* beta-Si3N4, C-vacancy pair (C_Si–V_Si), charge 0, spin 1, about C1 symmetry, nucleus: N with 2 Si at 1.63 to 1.64 Å, 2.97 Å from the atom with the most spin: PBEsol on HSE06 geometries (remark: the ground state is unsure) isotropic part of the nitrogen-14 hyperfine tensor 8.12 MHz, dipolar hyperfine coupling T of ¹⁴N (A∥ = A_iso + 2T) 3.44 MHz, quadrupolar coupling constant CQ for nitrogen-14 -1.16 MHz, ∫(ρ↑ − ρ↓) dV over the atom's Voronoi cell 0.158 electrons
* wurtzite GaN, vacancy-H pair (V_Ga–H_i), charge 0, spin 1, about Cs symmetry, nucleus: N with 3 Ga at 1.93 to 1.94 Å, with the most spin, mean of 2 alike: DD-PBE0 on HSE06 geometries isotropic part of the nitrogen-14 hyperfine tensor 15.7 MHz, dipolar hyperfine coupling T of ¹⁴N (A∥ = A_iso + 2T) 18.2 MHz, quadrupolar coupling constant CQ for nitrogen-14 3.95 MHz, ∫(ρ↑ − ρ↓) dV over the atom's Voronoi cell 0.792 electrons